At the ωB97X-D3(BJ) level, the gas-phase ligand-exchange reaction GaF3 + SiH2Cl2 → GaHF2 + SiHCl2F shows a first reactant's reacting Ga–F bond length of 1.73 Å, a first-reactant Mayer bond order for the Ga–F bond that undergoes reaction of 1.06, a Hirshfeld charge q_Ga in reactant 1 of 0.83 e, an internuclear distance of the reacting Si–H bond in the second reactant of 1.47 Å, a Mayer bond order in reactant 2 of the Si–H bond involved in the reaction of 0.94 and a q(Si) (Hirshfeld, second reactant) of 0.35 e.
At the ωB97X-D3(BJ) level, gaseous GaF2 (name: gallium difluoride) shows a central atom–ligand distance d(Ga–F) of 1.760 Å and an angle between two Ga–F bonds of 117 °.
According to ωB97X-D3(BJ), the gas-phase ligand-exchange reaction GaF3 + AlCl3 → GaClF2 + AlCl2F has a first reactant's reacting Ga–F bond length of 1.73 Å, a first-reactant Mayer bond order for the Ga–F bond that undergoes reaction of 1.06, a Hirshfeld charge q_Ga in reactant 1 of 0.83 e, an internuclear distance of the reacting Al–Cl bond in the second reactant of 2.07 Å, a Mayer bond order in reactant 2 of the Al–Cl bond involved in the reaction of 1.27 and a q(Al) (Hirshfeld, second reactant) of 0.54 e.
According to ωB97X-D3(BJ), the reactant complex of the gas-phase abstraction GaF3 + SiH3 → GaF2 + SiH3F (doublet) has a distance between the Ga and F atoms whose bond is broken in the reaction of 1.75 Å, a Mayer bond index of the Ga-F bond that the reaction cleaves of 0.99, a d(Si–F) for the bond formed by the reaction of 3.37 Å and a MBO of the Si–F bond that forms in the reaction of 0.03.
According to ωB97X-D3(BJ), the post-reaction complex for the gas-phase ligand metathesis GaF3 + Zn(C2H5)2 → Ga(C2H5)F2 + Zn(C2H5)F (singlet state) has a distance between the Ga and F atoms whose bond is broken in the reaction of 1.91 Å, a Mayer bond index of the Ga-F bond that the reaction cleaves of 0.50, a distance between the Zn and C atoms whose bond is broken in the reaction of 4.44 Å, a Mayer bond index of the Zn-C bond that the reaction cleaves of 0.00, a d(Ga–C) for the bond formed by the reaction of 1.94 Å and a MBO of the Ga–C bond that forms in the reaction of 1.04.
At the ωB97X-D3(BJ) level, the gas-phase insertion GaF3 + SiCl2 → Ga(SiCl2F)F2 shows a r(Ga···F) in the product (cleaved bond) of 3.28 Å, a Mayer bond order (MBO) of the cleaved Ga–F bond in the product of 0.00, a product Ga-Si bond length (bond formed by the reaction) of 2.37 Å, a Mayer bond order between the newly bonded Ga and Si atoms in the product of 0.90, a product Si-F bond length (bond formed by the reaction) of 1.59 Å and a Mayer bond order between the newly bonded Si and F atoms in the product of 1.18.